Crystal & Symmetry & Method & E$_{mix}$ (ref. Ga$_{2}$Al$_{2}$P$_{3}$As and In$_{2}$Al$_{2}$P$_{3}$As, both Amm2) [meV per atom] \\
\hline
InGaAl2P3As & Ima2 & PBE & 7.529 \\